{"compound": "Zn_Al defect near the interface between amorphous Al2O3 and the amorphous InGaZn4O7 beneath it", "system": "distance to interface 2 = 0.9 Å, in a-Al2O3, O coordination number 5", "method": "HSE06 hybrid DFT", "remark": "one site in one model", "total spin moment in charge state +1 [μ_B]": 0.00, "distance from the Zn atom to its nearest bonded neighbor, O, in the +1 charge state [Å]": 1.948, "IAO charge of the Zn atom, charge state +1 [e]": 1.53}
{"compound": "Ir", "space_group": "Fm-3m", "system": "randomly placed Mo atoms on Ir sites, 12.0 per 100 lattice sites, atoms at rest, averaged over directions", "method": "PBEsol + Kubo-Greenwood", "remark": "spin-orbit coupling, which is left out, would probably raise it", "residual electrical resistivity [uOhm cm]": 21.6, "residual resistivity per unit defect concentration [μΩ cm per % of sites]": 1.8}
{"compound": "unmodified NiAl (110) surface", "system": "ordered monolayer of the thiol C4H10S (R-SH → RS* + ½ H2, R = butyl), grafting density 4.33 molecules/nm², 1 per simulation cell", "method": "rev-vdW-DF2", "remark": "this kind of calculation missed its lab check", "monolayer height, measured from the uncoated surface's highest atom to the molecules' highest atom with H omitted [Å]": 5.4}
{"compound": "O-atom transfer RhH(PF3)3(g) + N2O(g) → RhH(O)(PF3)3(g) + N2(g)", "method": "ωB97X-D3(BJ)", "remark": "a species has a lower, rearranged form; a species is a high-lying triplet, not what would really form", "r(Rh–O) for the bond formed in the first product [Å]": 1.84, "BO_Mayer(Rh–O) of the new bond in product 1": 1.30, "partial atomic charge (Hirshfeld) on Rh in product 1 [e]": 0.12}
{"compound": "CH3CH2I* → CH3CHI* + H* on Ru(0001) with 2.9 trimethylenemethane units per nm² preadsorbed", "system": "1.02 nm² cell, tmm: trimethylenemethane", "method": "rev-vdW-DF2", "remark": "this method missed its lab check on clean surfaces' barriers; further bonds break past the saddle", "activation energy from the adsorbed reactant [eV]": 1.36, "transition-state energy relative to the separately adsorbed products [eV]": 1.03, "apparent activation barrier, referenced to the gas-phase reactant [eV]": 1.00}
{"compound": "near-interface C interstitial in nitrided SiO2/4H-SiC on the polar faces", "system": "0.4 Å into the 4H-SiC from interface 1, the Si face, (0001), of 4H-SiC against nitrided SiO2, bonded to 4 Si at charge +2, bonded to 4 Si at charge -2", "method": "HSE06 hybrid DFT", "remark": "one site in one model; the defect moves or rebonds away from this site", "total spin moment in charge state +1 [μ_B]": 1, "distance from the C atom to its nearest bonded neighbor, Si, in the +1 charge state [Å]": 1.859, "IAO charge of the C atom, charge state +1 [e]": -1.04, "Hirshfeld spin moment of the C atom carrying the most spin, charge state +1 [μ_B]": 0.44}
{"compound": "Ti at the coincidence interface of Rh(111) with Ti(0001)", "system": "one impurity atom per 1.00 nm², near-coincidence match of 16:13 surface cells, in-plane rotation 13.9°, misfit accommodated by straining the titanium 1.6% and 1.6%", "method": "RPBE", "remark": "the same calculation in r2SCAN missed its lab check; an idealized interface, with no sites tried inside the Ti; the conductor would break within itself first", "solute-induced change in the work of separation per solute atom in the Rice-Wang model, solute on the Rh side after fracture (negative = embrittling) [eV]": -0.42}
{"compound": "HfO2", "space_group": "Pca21", "system": "Ti on Hf's site next to interstitial H, charge -3, spin 1, about C1 symmetry", "method": "HSE06 hybrid DFT", "remark": "the electron may be partly the host's own", "total spin population on the H atoms [electrons]": 0.02, "total spin population on the Hf atoms [electrons]": 0.07, "total spin population on the O atoms [electrons]": 0.22, "total spin population on the Ti atoms [electrons]": 1.68}
{"compound": "Si(110), with one H on each top Si atom", "system": "etch step (*Si)(*SiH)2SiI + HI(g) → (*SiH)2SiI2 + *SiH (HI breaking the Si-Si back bond), 1.25 nm² cell", "method": "r²SCAN+rVV10", "Si-I distance at the transition state (a bond that the reaction forms) [Å]": 3.23, "Si-H distance at the transition state (a bond that the reaction forms) [Å]": 2.32, "iodine–hydrogen separation in the transition state for the bond that breaks [Å]": 1.92, "TS bond distance of the Si–Si bond cleaved in the reaction [Å]": 2.99, "lower limit for the imaginary reaction-coordinate frequency of the activated complex [cm-1]": 468}
{"compound": "α-In2Se3-type monolayer of GaInSe3 (Se-Ga-Se-In-Se from the bottom)", "system": "vs. polar structure (tetrahedral metal below), AbCaB phase with octahedral metals and centred middle anion, lattice fixed to that of the polar structure", "method": "r2SCAN meta-GGA", "remark": "not checked against measurements", "ΔE relative to the polar phase [meV per 5-atom cell]": 591.40}
{"compound": "SiH3Cl* → SiH2Cl* + H* elementary reaction on Si-terminated IrSi ((011) facet, axes b < a < c) with an F precoverage of 5.1 per nm²", "system": "slab cell with a surface area of 1.57 nm²", "method": "harmonic transition-state theory on r²SCAN+rVV10//rev-vdW-DF2", "remark": "the same calculation in rev-vdW-DF2 missed its lab check on clean surfaces' barriers; it may split as it lands", "log10 of the forward rate constant in s⁻¹ at 200 °C": 11.7, "log10 of the forward rate constant in s⁻¹ at 300 °C": 11.7, "log10 of the forward rate constant in s⁻¹ at 400 °C": 11.8}
{"compound": "Mo", "space_group": "Im-3m", "system": "ordered alloy with Sb substituting for 1 of 16 Mo atoms, uncharged Mo15Sb ordered cell, symmetry Pm-3m, pulled along [100] under uniaxial stress", "method": "r2SCAN meta-GGA", "true stress at 1% elongation [GPa]": 3.16, "true stress at 2.5% elongation [GPa]": 7.55, "true stress at 5% elongation [GPa]": 13.9, "true stress at 7.5% elongation [GPa]": 18.9, "true stress at 10% elongation [GPa]": 22.3, "true stress at 12.5% elongation [GPa]": 23.9}
{"compound": "CoSi2", "space_group": "Fm-3m", "system": "fluorite phase, (111)[1-10] shear deformation with the remaining strain components free to relax", "method": "r2SCAN meta-GGA", "remark": "past the first instability in r2SCAN", "strain normal to the shear plane at 14% shear strain [%]": -1.7, "strain normal to the shear plane at 17.5% shear strain [%]": -2.6, "strain normal to the shear plane at 21% shear strain [%]": -3.3, "strain normal to the shear plane at 24.5% shear strain [%]": -4.0, "strain normal to the shear plane at 28% shear strain [%]": -4.9, "strain normal to the shear plane at 31.5% shear strain [%]": -5.1}
{"compound": "loss of H⁺ from [Cr(SO4)(H2O)5]⁺ to give [Cr(SO4)(OH)(H2O)4] in water", "system": "ligand, in any protonation state: sulfate", "method": "ωB97M-V/SMD//B3LYP-D4 with no outer waters and a literature proton hydration energy", "remark": "this method missed its lab check; the method's mean absolute error on like measurements is 4.1 log units", "acid ionization constant (pK_a) at 25 °C": -1.4, "standard free energy of reaction (ΔG°_r, 25 °C) [kJ/mol]": -7.9}
{"compound": "free-standing α-PbO2-type (Pbcn) TiO2(110) slab with 4 cation layers", "system": "indexed in a 4.5 × 5.5 × 4.9 Å basis, double-sided HF adsorption, 2 per side per 35 Å² cell", "method": "one-shot HSE06 on r²SCAN+rVV10 orbitals and geometries", "remark": "not checked against measurements; these methods wrongly put other TiO2 phases below rutile", "ΔE vs. bulk rutile (P42/mnm) + free HF at 0 K [meV per cation]": -144.9, "bulk transformation energy from rutile (P42/mnm) to the polymorph from which the slab was cut [meV per cation]": -8.7}
{"compound": "a-InGaZnO (In:Ga:Zn = 5:1:3)", "system": "O atom (bonded to 1 In, 1 Ga and 1 Zn; 3.58 Å from the defect) at an O vacancy (charge +2; the missing O was bonded to 2 In and 2 Zn; nearest metals Zn at 2.4 Å, In at 2.6 Å, Zn at 2.6 Å, In at 2.7 Å and In at 3.3 Å)", "method": "LAK on r²SCAN geometries", "remark": "such values missed their lab check; a learned potential made the glass; includes a lasting rearrangement of the glass", "¹⁷O quadrupole coupling constant (C_Q) [MHz]": 3.84}
{"compound": "AlN(10-10), with one OH on each top Al and one H on each top N", "system": "F atom (in F6W; bonded to W, and to Al of the surface; one of 2 alike) of reacted WF6 (turned into F6OW (with O from the slab, on Al)), coverage 1.08 per nm²", "method": "HSE06 ΔSCF on r²SCAN+rVV10 geometries", "remark": "not checked against measurements; the surface is metastable, as it has a lower form; other products may be lower", "F 1s binding energy shift relative to F bonded to W in gas-phase WF6 [eV]": -2.98}
{"compound": "α-cristobalite SiO2(101) with 4.9 single silanols per nm²", "system": "loss peak (mostly the O-H stretch of weakly hydrogen-bonded OH bonded to Si; the lower in wavenumber of 2 such) in the infrared difference spectrum (after less before, reacting groups only, field normal to the surface, 20 cm-1 line width) of the step O-HfI3* + NH3 → O-HfI2(NH2)* + HI (earlier: HfI4 binds at O-H and loses I as HI), 1.6 nm² cell", "method": "r²SCAN+rVV10", "remark": "such values missed their lab check in r2SCAN+rVV10; the product may have lower forms", "harmonic wavenumber [cm-1]": 3617}
{"compound": "single H2 molecule on freestanding single-layer 1H-MoS2 with a one-ring pore removing three Mo and three S columns", "system": "at the vdW adsorption minimum", "method": "r²SCAN+rVV10", "remark": "the molecule can also react with the sheet", "COM–sheet midplane separation [Å]": 3.15, "in-plane distance from the molecule's centre of mass to the defect centre [Å]": 0.02, "tilt angle of the molecular axis from the sheet normal [°]": 14, "QTAIM charge of the molecule [e]": -0.01, "smallest separation between hydrogen in the molecule and sulfur in the sheet [Å]": 3.60, "H–H separation within the guest molecule [Å]": 0.743}
{"compound": "bixbyite In2O3", "system": "Li-on-In substitution (Li(In)), charge 0, C2 symmetry, atom: the defect's O, with 1 O, 1 Li and 2 In as neighbours", "method": "r2SCAN meta-GGA", "largest wavenumber from the one-atom partial Hessian (rest of the lattice frozen) [cm-1]": 591, "single-atom vibrational frequency along the axis of intermediate stiffness with all other atoms frozen [cm-1]": 325, "Einstein wavenumber along the softest principal axis (all other atoms fixed) [cm-1]": 302}
{"compound": "reaction Si2H6* → 2 SiH3* on Ni/Si-terminated NiSi(111) precovered with 1.9 acac per nm²", "system": "1.54 nm² cell, acac: acetylacetonate", "method": "harmonic transition-state theory on RPBE//rev-vdW-DF2", "remark": "the path may rise further; only an estimate, as no saddle converged", "log10(k_rev/s⁻¹) at 300 °C, per site at unit coverages": -3.4, "log10 of the reactive sticking coefficient at 300 °C, neglecting site blocking by the layer": -14.6}
{"compound": "zinc-blende AlAs", "space_group": "F-43m", "system": "interstitial F, charge -1, no free-carrier scattering", "method": "r²SCAN + T-matrix and Boltzmann transport", "remark": "this method missed its lab check on dopants that give free carriers; the defect's scattering is probably a little low", "defect concentration n_d that lowers κ_L by 10% at 300 K [cm⁻³]": 5.1e+18, "defect concentration n_d that lowers κ_L by 50% at 300 K [cm⁻³]": 7.4e+19}
{"compound": "a-InGaZnO (In:Ga:Zn = 1:2:1)", "system": "O atom (bonded to 1 In, 1 Ga and 2 Zn at 1.93 to 2.28 Å), pristine, quenched model 7", "method": "r2SCAN meta-GGA", "remark": "such values missed their lab check; a learned potential made the glass", "¹⁷O quadrupole coupling constant (C_Q) [MHz]": 3.47, "electric-field-gradient (EFG) asymmetry η": 0.16}
{"compound": "amorphous indium-gallium oxide (2:1 In:Ga)", "system": "O atom (neighbours Ga at 1.88 Å (which has 5 O), Ga at 2.04 Å (5 O), In at 2.15 Å (6 O); 2.49 Å from the defect) at an O vacancy (charge 0; the missing O was bonded to 1 In and 2 Ga; nearest metals Ga at 2.0 Å, In at 2.1 Å, Ga at 2.3 Å, In at 2.4 Å and In at 3.2 Å), spectrum broadened by 1 eV, photon energies calibrated using the experimental ZnO peak", "method": "LAK with a full core hole on r²SCAN geometries", "remark": "not checked against measurements; a learned potential made the glass", "X-ray absorption cross-section σ at O K-edge peak 1 of 3 [Mb]": 1.07, "O K-edge XANES peak height (absolute cross section, 2nd of 3 peaks) [Mb]": 0.71, "O K-edge NEXAFS cross section at the 3rd of 3 maxima [Mb]": 0.83}
{"compound": "4H-SiC", "space_group": "P63mc", "system": "Cu on Si's site, 4H polytype, hexagonal (h) Si site, charge -2, 1 unpaired electron, no free-carrier scattering, 1e20 defects/cm³, 300 K, relaxation-time approximation", "method": "PBEsol (partly with r²SCAN force constants) + T-matrix and Boltzmann transport", "remark": "the same calculation in r2SCAN missed its lab check on dopants that give free carriers; the defect's scattering is probably a little low; leaves out scattering by the defect's spin or reorientation; rough, as its electronic state depends on the k-points; sensitive to a small gap between the defect's levels", "frequency below which phonons carry 50% of the heat [THz]": 2.3, "phonon mean free path ℓ at which the normalised accumulated κ is 50% [nm]": 1300}
{"compound": "amorphous In-Zn oxide (In:Zn = 1:5)", "system": "Zn atom (bonded to 4 O; 3.57 Å from the defect) at an O vacancy holding one H (charge -1; as H on metal; the missing O was bonded to 1 In and 3 Zn; nearest metals Zn at 1.8 Å, Zn at 2.0 Å, Zn at 2.2 Å, In at 2.7 Å and Zn at 3.0 Å)", "method": "HSE06 on r²SCAN geometries", "remark": "such values missed their lab check; a learned potential made the glass; it may ionize in a larger cell; metals trap two of the electrons, and in HSE06 such forms are almost never as stable as charge +1; includes a lasting rearrangement of the glass", "⁶⁷Zn quadrupole coupling C_Q (eQV_zz/h) [MHz]": 15.4}
{"compound": "monoclinic ZrO2", "space_group": "P21/c", "system": "Cl on O's site next to N on O's site, charge +1, spin 1/2, on the O site with 3 Zr at a mean 2.09 Å and the O site with 3 Zr at a mean 2.09 Å, about C1 symmetry, nucleus: O with 3 Zr at 2.04 to 2.22 Å, 2.77 Å from the atom with the most spin", "method": "DD-PBE0 on HSE06 geometries", "remark": "this charge is never the stable one", "isotropic hyperfine interaction with the oxygen-17 nucleus [MHz]": -9.90, "¹⁷O anisotropic HFCC A_aniso (A∥ = A_iso + 2A_aniso) [MHz]": -5.43, "¹⁷O quadrupole coupling constant [MHz]": -0.79, "integrated spin magnetization in the atom's Voronoi volume [electrons]": 0.032}
{"compound": "F⁻-mediated splitting of InF2(H2O)-OIn(OH)2(H2O) (In2O3 model cluster) at its In–O bond under aqueous conditions", "system": "microsolvated by 3 extra waters, 1 mol/L etchant, metal binds the entering ligand first", "method": "ωB97M-V/SMD//B3LYP-D4", "remark": "this method missed its lab check; includes the metal's uptake of water; the metal may hold too few waters; forms with a further bridge, which can be much lower, were left out", "ΔE_elec of the reactant complex vs. separated reactants [kJ/mol]": -158.8}
{"compound": "the aqueous cleavage of the Ge-Si bond of Ge(SiH3)2(OH)-SiH3 (a cluster model of SiGe) by HF2⁻ with NH4⁺", "system": "3 further explicit waters, etchant at 1 mol/L, its parts already together, direct path with no adduct", "method": "ωB97M-V/C-PCM//B3LYP-D4", "remark": "this method missed its lab check; in ωB97M-V/SMD it lies below a neighboring minimum, so is no barrier from that side", "Gibbs energy ΔG at 25 °C of transition state 2 (2 hydrogen transfers) referenced to infinitely separated reactants [kJ/mol]": 153.9}
{"compound": "2H-stacked MoS2 (P63/mmc) in which niobium substitutes for 3.12% of the molybdenum atoms (impurity density 5.8×10²⁰ cm⁻³)", "system": "bulk layered host at its undoped r2SCAN+rVV10 lattice constants, regularly spaced neutral dopants, without spin-orbit effects", "method": "TASK on r²SCAN+rVV10 geometries", "remark": "the same calculation in HSE06 missed its lab check", "m*_opt along c (rigid-band model of the undoped host at the same hole density) [m0]": 1.05, "conductivity effective mass perpendicular to c for the undoped host with rigid bands at the same hole concentration [m0]": 0.727}
{"compound": "amorphous SiO2 layer on beta-Ga2O3(-201)", "system": "O vacancy (charge +2; 1.3 Å into the amorphous SiO2 from the interface; nearest its centre are O at 2.6 Å, O at 2.7 Å and Si at 2.9 Å) in a stack", "method": "PBEsol on HSE06 geometries", "remark": "atoms' shifts narrowly missed their lab check; one small model of the interface; includes a wider rearrangement of the stack; atoms move off their sites", "defect-induced initial-state O 1s core-level shift for one atom 2.6 Å from the defect center [eV]": 0.93, "defect-induced initial-state O 1s core-level shift for one atom 2.7 Å from the defect center [eV]": 1.17, "defect-induced initial-state Si 2p core-level shift for one atom 2.9 Å from the defect center [eV]": 0.81, "defect-induced initial-state O 1s core-level shift for one atom 3.0 Å from the defect center [eV]": 0.89, "initial-state O 1s BE shift due to the defect for the atom with the lower of 2 distinct values 3.1 Å from its center [eV]": 0.34, "defect-induced ΔE_B(O 1s) (initial state, averaged over 2 atoms 3.1 Å from the defect center, higher of 2 distinct values there) [eV]": 0.86}
{"compound": "H interstitial near the interface of pseudomorphic In0.5Ga0.5As with InP(001)", "system": "7.0 Å into the InP from interface 1, bonded to 1 P at charge +1, bonded to 1 In at charge -1, Fermi level at the VBM of In0.5Ga0.5As, against H2 molecules", "method": "r2SCAN meta-GGA", "remark": "one site in one model; its depth differs with its charge; not checked against measurements", "ΔE_f, charge state +1 [eV]": 0.79, "ΔE_f, charge state -1 [eV]": 1.97}